RuFeNiAl (space group F-43m) (under uniaxial strain of -0.8% in the [111] direction) was studied in PBE, where its net magnetic moment equals 1.02 μB/atom.